1. Ba2MgMoO6 (Fm-3m, cubic): an optimally tuned hybrid (PBE-based) optimally tuned short-range exact-exchange fraction 19.5 %, spread of the Wannier function used for tuning 1.55 Å²
2. YCuS2 (P21/c): an optimally tuned hybrid (PBE-based) optimally tuned short-range exact-exchange fraction 29.0 %, spread of the Wannier function used for tuning 2.30 Å²
3. mercuric bromoiodide (Pmmn, orthorhombic): an optimally tuned hybrid (PBE-based) optimally tuned short-range exact-exchange fraction 39.8 %, spread of the Wannier function used for tuning 2.38 Å²
4. MgBAsO4 (Pnma, orthorhombic): an optimally tuned hybrid (PBE-based) optimally tuned short-range exact-exchange fraction 36.3 %, spread of the Wannier function used for tuning 0.99 Å²
5. Tl2ReNCl4 (P4mm, tetragonal): an optimally tuned hybrid (PBE-based) optimally tuned short-range exact-exchange fraction 19.8 %, spread of the Wannier function used for tuning 3.90 Å²
6. CaAlGeH (P3m1, trigonal): an optimally tuned hybrid (PBE-based) optimally tuned short-range exact-exchange fraction 17.6 %, spread of the Wannier function used for tuning 4.69 Å²
7. thortveitite-type In2Ge2O7 (C2/m): an optimally tuned hybrid (PBE-based) optimally tuned short-range exact-exchange fraction 31.6 %, spread of the Wannier function used for tuning 0.85 Å²
8. ordered Ga0.6Al0.4Sb0.2As0.8 (Cm, monoclinic): an optimally tuned hybrid (PBE-based) optimally tuned short-range exact-exchange fraction 26.1 %, spread of the Wannier function used for tuning 4.21 Å²
9. Lu2HgO2Br4 (C2/m, monoclinic): an optimally tuned hybrid (PBE-based) optimally tuned short-range exact-exchange fraction 40.5 %, spread of the Wannier function used for tuning 2.03 Å²
10. AgBiSeS (Cmc21): an optimally tuned hybrid (PBE-based) optimally tuned short-range exact-exchange fraction 23.1 %, spread of the Wannier function used for tuning 3.58 Å²